First-principles data

RPBE run on single Al adatom on Co(0001) with both in-plane lattice constants reduced by 1.5% finished: distance to the nearest Co atom (at its lowest site) = 2.42 Å, height above the clean surface's outermost atom (at its lowest site) = 1.94 Å, Bader charge (at its lowest site) = 0.85 e, magnitude of its Hirshfeld spin moment (at its lowest site) = 0.06 μB, energy in the hcp hollow less that in the fcc hollow = 0.024 eV